Calculated properties

The etch step (*Ge)2(*SiH)Ge• + SF4(g) → (*Ge)2(*SiH)GeF + SF3(g) (the dangling bond taking F from SF4) on Si0.5Ge0.5(100)-(2×1):H (one H per dimer atom) (1.22 nm² cell) was studied in transition-state theory on RPBE//r2SCAN+rVV10 (remark: r2SCAN+rVV10 missed its lab check on barriers; one random arrangement of the alloy; semilocal DFT tends to lower or remove radicals' barriers), where its log base 10 of the number of barrier crossings per second per open site from the gas at 25 °C and 1 Torr equals -8.3, its log base 10 of the number of barrier crossings per second per open site from the gas at 250 °C and 1 Torr equals -4.0 and its log base 10 of the number of barrier crossings per second per open site from the gas at 600 °C and 1 Torr equals -1.4.
an O vacancy near the interface of orthorhombic HfO2(100) on amorphous SiO2 (4.5 Å into the orthorhombic HfO2 from interface 1, at a site bonded to 3 Hf) was studied in HSE06 hybrid DFT (remark: one site in one model; a metastable level; this method missed its lab check), where its optical (0 → -1) transition level above the o-HfO2 VBM equals 6.27 eV, its lattice relaxation energy following the vertical 0 → -1 transition equals 0.77 eV, its optical (-1 → 0) transition level above the o-HfO2 VBM equals 4.47 eV, its lattice relaxation energy following the vertical -1 → 0 transition equals 1.03 eV and its mass-weighted displacement ΔQ between charge states 0 and -1 equals 4.5 amu^½ Å.
Within r2SCAN+rVV10, the reaction Sn-O + NH3 → Sn-NH2 + H-O of one molecule with one Sn-O bond in amorphous SnO2 (mean over 3 typical bonds) (remark: barely checked against measurements; a learned potential made the glass; probably about 0.2 eV too low, to judge by coupled cluster on molecules; the search is unsure in glasses with a metal; at some sites the attacked bond doesn't fully break; at some sites it includes a lasting rearrangement of the glass) is found to have a relative TS energy ΔETS (w.r.t. the gas-phase reactant and guest-free glass) of 2.75 eV.
cyclo-[CCCHCHCHCH] on Si-terminated Mo5Si3(110) was studied in rev-vdW-DF2 (remark: this method missed its lab check), where its formation energy relative to CH4(g) and H2(g) equals 6.08 eV.
Within ωB97M-V//ωB97X-D3(BJ), gaseous Co(CO)2(NO)(thf) (name: dicarbonyl(nitrosyl)(tetrahydrofuran)cobalt) (remark: spin-contaminated) is found to have a cation relaxation energy (E_relaxed − E_neutral geometry) of -0.70 eV.
Within DD-RSH-CAM, Au_i in cubic Sc2O3 in Ia-3, no. 206 is found to have a nearest-neighbor Au-O distance (charge state +5) of 1.97 angstrom, a nearest-neighbor Au-O distance (charge state +4) of 1.99 angstrom, a nearest-neighbor Au-O distance (charge state +3) of 1.99 angstrom, a nearest-neighbor Au-O distance (charge state +2) of 2.03 angstrom, a nearest-neighbor Au-O distance (charge state +1) of 1.99 angstrom and a nearest-neighbor Au-O distance (charge state -1) of 2.28 angstrom.
Within r2SCAN on HSE06 geometries, the (O_N + S_N) complex in zinc-blende BN (charge +1, spin 1/2, about Cs symmetry, nucleus: N with 4 B at 1.53 to 1.58 Å, 4.0 Å from the atom with the most spin) (remark: this charge is never the stable one; in a test radical the isotropic part was over 25% off the all-electron value) is found to have a ¹⁴N isotropic hyperfine coupling constant of 12.1 MHz and an axial part b of the ¹⁴N hyperfine interaction (A∥ = a_iso + 2b) of 0.57 MHz.
Within r2SCAN meta-GGA, a freestanding (010) thin film (t = 0.62 nm) of TiSi2 in Fddd, no. 70 (with a the shortest axis and c the longest, 9 atomic layers, both faces Si-terminated and cut 0.72 Å above the next Ti layer, with 4.9 N atoms/nm² adsorbed in an ordered layer on the top face, 300 K, current along [100]) (remark: not checked against measurements; partly reconstructed from the ideal cut) is found to have a G_ball/W (ΔEF = -0.2 eV) of 2.41 G₀/nm, a G_ball/W (ΔEF = -0.1 eV) of 2.03 G₀/nm, a G_ball/W (ΔEF = +0.1 eV) of 2.60 G₀/nm and a G_ball/W (ΔEF = +0.2 eV) of 2.81 G₀/nm.
interstitial oxygen close to the interface between HfO2 and GaN(0001) (4.4 Å into the amorphous HfO2 from interface 2, the N face, (000-1), of GaN against HfO2, bonded to 3 Hf + 1 O at charge 0, bonded to 4 Hf at charge -2) was studied in HSE06 hybrid DFT (remark: one site in one model; shallow levels aren't counted; includes a wider rearrangement of the stack), where its energetically favoured charge state with EF at the top of the GaN valence band equals 0.00 e and its thermodynamically stable charge state at EF = E_CBM in GaN equals -2 e.
Within BEEF-vdW on rev-vdW-DF2 geometries, an ordered monolayer of the thiol C7H8S (R-SH → RS* + H*, R = benzyl, H* on a surface anion) on bare (10-10) surface of GaN (3.04 molecules per nm², 1 per cell) (remark: this kind of calculation missed its lab check; such changes were mostly too negative) is found to have a ΔΦ (vacuum level shift, no band bending) of -1.03 eV.
Within ωB97M-V//r2SCAN+rVV10, the reaction O-H* + NiCp2 → O-Ni(C5H5)* + CpH (first ligand exchange) on hydroxylated (-111) surface of monoclinic HfO2, bearing 2.3 terminal and 2.3 bridging OH groups per square nanometre (1.31 nm² cell) (remark: r2SCAN+rVV10 missed its lab check on barriers; a higher saddle may lie on the way; a spin crossing wasn't calculated; the saddle may be that of another motion) is found to have a reaction barrier starting from an intermediate, E_act of 1.53 eV, a saddle-point energy relative to the separated reactants of 0.40 eV, a reverse barrier height with respect to an intermediate of 1.31 eV and an overall activation energy, largest rise from any state to a later one, with desorption included of 1.53 eV.
Within rev-vdW-DF2, bromine transfer to the surface (MoO2Br2* → MoO2Br* + Br*) on Si-terminated Mo3Si(110) with an initial Si adatom density of 20.7 nm⁻² (1.35 nm² cell) (remark: the surface itself rearranges; the layer rearranges into a lower form than its reference; the layer is metastable; the barrier may be too low, as DFT didn't follow the whole path) is found to have a Mo-Br bond length in the transition state (breaking bond) of 3.33 angstrom, an absolute value of the transition-state imaginary frequency, frozen slab of 19 1/cm, a q_ads(TS), net Bader charge of -2.22 e and a zero-point energy contribution to the forward activation barrier of 0.00 eV.
Within r2SCAN meta-GGA, an In atom (bonded to 5 O; 3.82 Å from the defect) at an O vacancy (charge +2; the missing O was bonded to 1 In and 2 Zn; nearest metals Zn at 2.0 Å, Zn at 2.1 Å, In at 2.3 Å, Zn at 3.2 Å and In at 3.6 Å) in amorphous In-Zn mixed oxide with a molar In-to-Zn ratio of 5:1 (remark: such values missed their lab check, which had only other elements; a learned potential made the glass) is found to have a ¹¹⁵In NMR quadrupolar coupling parameter C_Q of -177 MHz and a ηQ of 0.59.
gaseous SbCl2(OtBu) (name: (tert-butoxo)dichloroantimony) was studied in binary-encounter-Bethe (BEB) theory on G0W0 levels//ωB97X-D3(BJ) (remark: not checked against measurements), where its electron-impact total ionization cross section (TICS) at 12 eV equals 0.524 Å², its electron-impact total ionization cross section (TICS) at 15 eV equals 3.26 Å², its electron-impact total ionization cross section (TICS) at 20 eV equals 8.97 Å², its electron-impact total ionization cross section (TICS) at 30 eV equals 16.9 Å², its electron-impact total ionization cross section (TICS) at 50 eV equals 23.2 Å² and its electron-impact total ionization cross section (TICS) at 70 eV equals 24.3 Å².
a near-interface oxygen vacancy in the Al2O3/Ga-terminated GaAs(001) stack (5.9 Å into the amorphous Al2O3 from interface 2, the lower cation-terminated (001) face of GaAs against Al2O3, at a site bonded to 3 Al) was studied in HSE06 hybrid DFT (remark: one site in one model; one charge is only metastable; includes a wider rearrangement of the stack; a lower structure may be missing; this method missed its lab check), where its trap energy ET − EV for the +2/+1 transition, with respect to the GaAs valence band equals 2.28 eV, its E_CBM(GaAs) − ε(+2/+1) equals -1.03 eV, its ε(+2/+1) − E_VBM, a-Al2O3 equals 5.01 eV and its (+2/+1) charge transition level below the CBM of amorphous Al2O3 equals 0.43 eV.
a regular As-As bond with added H and OH near the interface of Al2O3 on As-terminated In0.5Ga0.5As(001) (1.2 Å into the In0.5Ga0.5As from interface 1, the upper As-terminated (001) face of In0.5Ga0.5As against Al2O3) was studied in HSE06 hybrid DFT (remark: one site in one model), where its total spin magnetic moment (q = 0) equals 0.00 μ_B.
Within HSE06-D3(BJ)//r2SCAN+rVV10, the etch step (*O)2SiF2 + F(g) → (*O)SiF3 + *O• (F• breaking the Si-O back bond, from the Si side; once the site has reacted with 1 HF) on crystalline SiO2 in the α-cristobalite form, (101) face, with 4.9 F atoms/nm² (1.63 nm² cell) (remark: this method missed its lab check on barriers; a barrierless path may exist; semilocal DFT tends to lower or remove radicals' barriers) is found to have an activation barrier relative to the adsorbed state of 0.12 eV, an Eb,rev of 0.59 eV and an overall barrier (largest rise from any state to a later one) of 0.12 eV.
A Ga dangling bond (backed by three N) with Si in place of the Ga (charge +1; spin moment 1 μB; 0.9 Å into the GaN from the interface at the Ga face (0001) of GaN; nearest its centre are Si at 0.0 Å, N at 1.8 Å and N at 1.8 Å) in a stack of SiO2/GaN (polar faces) was studied in PBEsol on HSE06 geometries (remark: atoms' shifts narrowly missed their lab check; one small model of the interface), where its defect-induced initial-state Ga 2p binding-energy shift averaged over 2 atoms 3.2 Å from the defect center equals 0.67 eV, its change in initial-state O 1s binding energy caused by the defect at one atom 3.2 Å from its centre equals 0.72 eV and its change in initial-state O 1s binding energy caused by the defect at one atom 3.4 Å from its centre equals 0.50 eV.
Within HSE06 hybrid DFT, C on Si's site next to interstitial Co in diamond cubic Si in Fd-3m (net spin 2 μB at charge +1 and 1 μB at charge 0) (remark: the pair isn't bound at some charges) is found to have a mass-weighted displacement ΔQ between charge states +1 and 0 of 2.45 amu^½ Å and a maximum ionic displacement between the +1 and 0 charge states of 0.18 angstrom.
Within r2SCAN meta-GGA, an O atom (bonded to 4 Zn at 1.95 to 2.01 Å) in amorphous Ga-Zn mixed oxide with a molar Ga-to-Zn ratio of 1:2 (defect-free, quenched sample 7) (remark: such values missed their lab check; a learned potential made the glass) is found to have a ¹⁷O QCC (C_Q) of 1.72 MHz and a ηQ of 0.51.
Within r2SCAN meta-GGA, Rh_C in NbC in Fm-3m, no. 225 (rich limits set by the pure elements or spontaneous vacancies, ignoring other compounds) (remark: not checked against measurements) is found to have a heat of solution of bulk rhodium at the Nb-rich limit of 3.27 eV and a heat of solution of bulk rhodium at the C-rich limit of 3.33 eV.
Within r2SCAN+rVV10, a shorted capacitor of polar (Pca21) ZrO2 (111) between Ru(0001) electrodes (6 cation planes thick, hcp Ru strained to fit the film, abrupt single-domain model, polarization counted from cubic fluorite, polarized from bottom to top, with one O vacancy just under cation plane 6 from the bottom (by its place in the cubic fluorite), on a site that is threefold in the bulk, one per 46 Å², neutral cell, planes counted from the interface that the polarization points away from) (remark: not checked against measurements) is found to have a local cation–anion polar displacement normal to the interface at cation plane 1 of 0.14 angstrom, a local cation–anion polar displacement normal to the interface at cation plane 2 of 0.16 angstrom, a local cation–anion polar displacement normal to the interface at cation plane 3 of 0.15 angstrom, a local cation–anion polar displacement normal to the interface at cation plane 4 of 0.15 angstrom, a local cation–anion polar displacement normal to the interface at cation plane 5 of 0.15 angstrom and a local cation–anion polar displacement normal to the interface at cation plane 6 of 0.42 angstrom.
Within HSE06 hybrid DFT, the (C_O + F_O) complex in sapphire (Al2O3) (in its lowest form at each charge) (remark: the pair may not be bound; not checked against measurements) is found to have a ΔV_rel (q = +2, EF = EV) of 8.1 Å^3 and a relaxation volume for q = +2, EF at the CBM of 24.6 Å^3.
the surface step N2H4* + Cl* → NH2NH* + HCl* on an Ir(111) slab carrying 7.8 preadsorbed Cl atoms per nm² (1.03 nm² cell) was studied in optB88-vdW//rev-vdW-DF2 (remark: the same calculation in rev-vdW-DF2 missed its lab check on clean surfaces' barriers; the layer rearranges into a higher form than its reference, and a lower one may exist; the barrier may be too high, as the path starts above the reactants' lowest state; the search may have missed a lower arrangement of the layer), where its activation energy relative to the separately adsorbed reactants equals 1.15 eV.
Re_Al in AuAl2 in Fm-3m, no. 225 (rich limits set by the pure elements or spontaneous vacancies, ignoring other compounds) was studied in r2SCAN meta-GGA (remark: not checked against measurements), where its heat of solution of bulk rhenium at the Au-rich limit equals 2.64 eV and its heat of solution of bulk rhenium at the Al-rich limit equals 3.37 eV.
An O atom (bonded to 2 In and 2 Zn; 2.72 Å from the defect) at an O vacancy (charge +2; the missing O was bonded to 2 In and 2 Zn; nearest metals Zn at 2.1 Å, In at 2.3 Å, In at 2.3 Å, Zn at 2.4 Å and Zn at 3.5 Å) in amorphous In-Ga-Zn oxide (In:Ga:Zn = 2:1:3) was studied in HSE06 on r2SCAN geometries (remark: such values missed their lab check; a learned potential made the glass), where its ¹⁷O QCC (C_Q) equals 2.52 MHz.
an intermediate minimum on the potential energy surface for the gas-phase ligand exchange VCl4 + AlH(CH3)2 → VHCl3 + Al(CH3)2Cl (doublet, with both the old and the new bonds) was studied in r2SCAN-D4//ωB97X-D3(BJ) (remark: not checked against measurements), where its H(298 K) − ΣH(free reactants, 298 K) equals -97.5 kJ mol⁻¹.
Within r2SCAN+rVV10, the reaction SiH3* + H* → SiH2* + H2(g) (elimination from an adsorbed fragment; the group's H leaves with the other site's H) at neighbouring atoms of two dimers in one row (Ge-SiH3 and Ge-H) on otherwise hydrogen-covered germanium (001)-(2×1) surface (2.56 nm² cell) (remark: not checked against measurements) is found to have an Ea,rev (from adsorbed products) of 1.36 eV.
Within HSE06 on r2SCAN geometries, an O atom (bonded to 1 In, 1 Ga and 1 Zn at 1.80 to 2.25 Å) in amorphous In-Ga-Zn-O (In:Ga:Zn = 1:1:2) (defect-free, quenched sample 7) (remark: such values missed their lab check; a learned potential made the glass) is found to have a ¹⁷O QCC (C_Q) of 5.11 MHz.
An O atom (bonded to 4 Ga; 2.57 Å from the defect) at interstitial H (charge +1; as a hydroxyl; nearest metals Ga at 2.4 Å, Ga at 2.4 Å, Ga at 2.6 Å, Ga at 2.7 Å and Ga at 3.4 Å) in Ga2O3 with an amorphous structure was studied in LAK on r2SCAN geometries (remark: such values missed their lab check; a learned potential made the glass), where its ¹⁷O QCC (C_Q) equals 2.77 MHz.
Within PBE0-D3(BJ)/SMD//B3LYP-D4, the aqueous NbO(OH)2-ONbO(OH)2 + HCl reaction (Nb–O cleavage, Nb2O5 cluster model) (3 further explicit waters, etchant at 1 mol/L, its parts already together, a path on which the metal first binds the new group) (remark: this method missed its lab check; the metal has fewer neighbors than in many solids, so may react far more easily than its film; the metal may hold too few waters; ωB97M-V's barriers on metals are below measured ones; forms with a further bridge, which can be much lower, were left out) is found to have a Δ‡G at 25 °C (greatest increase from the reactants or any preceding local minimum) of 32.3 kJ mol⁻¹ and a base-10 logarithm of the per-bond Eyring rate in s⁻¹ at 25 °C and a pre-associated etchant concentration of 1 mol L⁻¹ of 7.1.
Within r2SCAN meta-GGA, an O atom (neighbours Ga at 1.88 Å (which has 4 O), Zn at 2.01 Å (4 O), Zn at 2.04 Å (4 O), Zn at 2.07 Å (4 O); 3.14 Å from the defect) at an O vacancy (charge +2; the missing O was bonded to 2 Ga and 1 Zn; nearest metals Ga at 3.0 Å, Zn at 3.0 Å, Ga at 3.0 Å, Ga at 3.0 Å and Ga at 3.7 Å) in amorphous Ga-Zn mixed oxide with a molar Ga-to-Zn ratio of 1:1 (remark: such values missed their lab check; a learned potential made the glass; includes a lasting rearrangement of the glass) is found to have a ¹⁷O QCC (C_Q) of 2.85 MHz and a ηQ of 0.85.